alpha-cristobalite SiO2 (101) surface carrying 4.9 × 10¹⁴ single silanols/cm², band of the bend of OH bonded to Si (mixed with the Si-O stretch of OH bonded to Si; the lower in wavenumber of 2 such; 3 modes per cell) at the reacting site before the step O-H* + SiH3(NiPr2) → O-SiH3* + HNiPr2, 1.6 nm² cell
functional: rev-vdW-DF2
remark: such values missed their lab check in r2SCAN+rVV10
harmonic wavenumber (intensity-weighted mean): 899 cm-1

beta-N4Si3, C at the Si position neighboring Mg at the Si position (C_Si–Mg_Si), charge -2, C1 symmetry, local vibrational mode: the highest of 3 found about its light atoms, mainly a stretch of N-C
functional: HSE06 at r2SCAN's lattice
remark: further local modes may be missing
harmonic wavenumber: 1456 cm-1